## Ti2MnFeRh2Al2 (space group P-4m2)
r²SCAN results
E_f: -0.68 eV/atom

## NbVNi (space group Amm2)
r²SCAN results
E_f: -0.18 eV/atom

## ScMg2Zr (space group P4mm)
r²SCAN results
E_f: -0.06 eV/atom

## CaSiO3 (space group P21/c)
r²SCAN results
E_f: -3.25 eV/atom
lab value: CaSiO3 (phase not stated): formation enthalpy -1630 kJ/mol (298 K)

## Li3CrU3S8 (space group R-3m)
r²SCAN results
E_f: -1.62 eV/atom

## Mn3Nb(PO4)4 (space group P1)
r2SCAN+U results
E_f: -2.46 eV/atom

## ZrPd2Cu (space group I4/mmm)
r²SCAN results
E_f: -0.61 eV/atom

## Y2Pd4GeSi3 (space group P-4m2)
r²SCAN results
E_f: -0.89 eV/atom

## WMnFe (space group Imma)
r²SCAN results
E_f: 0.14 eV/atom

## gadolinium trichloride (space group Cmcm)
r2SCAN+rVV10 results
E_f: -2.69 eV/atom
lab value: GdCl3 (P63/m): formation enthalpy -241 kcal/mol (298 K, critical evaluation of experiments)

## Y2Ta2C3 (space group C2/m)
r²SCAN results
E_f: -0.61 eV/atom

## Ce5Sm3N8 (space group R-3m)
r²SCAN results
E_f: -1.72 eV/atom

## HfNiSi2 (space group Immm)
r²SCAN results
E_f: -0.68 eV/atom

## Bi4V2O11 (space group P1)
r2SCAN+rVV10 results
E_f: -1.83 eV/atom

## Ca5Cu2N4 (space group P4/ncc)
r²SCAN results
E_f: -0.80 eV/atom

## PtSbS4 (space group C2/m)
r2SCAN+rVV10 results
E_f: -0.28 eV/atom

## Ba2LaPtO6 (space group Fm-3m)
r²SCAN results
E_f: -2.42 eV/atom

## Ni4PtSe8 (space group C2/m)
r²SCAN results
E_f: -0.30 eV/atom

## RuGa3 (space group P42/mnm)
r²SCAN results
E_f: -0.40 eV/atom

## ZnGa4Al4 (space group I4/mmm)
r²SCAN results
E_f: 0.10 eV/atom

## Mg3Ir2Si (space group Fd-3m)
r²SCAN results
E_f: -0.58 eV/atom

## Eu3Ta2N6 (space group I4/mmm)
r²SCAN results
E_f: -1.42 eV/atom

## YRh4ZnGa2 (space group P4/mmm)
r²SCAN results
E_f: -0.76 eV/atom

## AgV(SO4)2 (space group C2/m)
r2SCAN+U results
E_f: -1.63 eV/atom